Simulation summary

| Crystal | Space group | Method | Net moment [μB/atom] |
|---|---|---|---|
| Sr2Cu2O5 | P2/m | DFT (PBEsol) | 0.0 |